Calculated properties

[r2SCAN+rVV10] unfunctionalized (0001) face of hexagonal La₂O₃, Si atom (bonded to N and 3 C) of intact adsorbed SiMe3(NMe2), adsorbate coverage of 0.83 per nm²: d(Si–N) = 1.78 Å, length of the shortest silicon–carbon bond = 1.86 Å, max. Si-C bond distance = 1.87 Å, vertical distance above the highest heavy atom of the adsorbate-free surface = 3.3 Å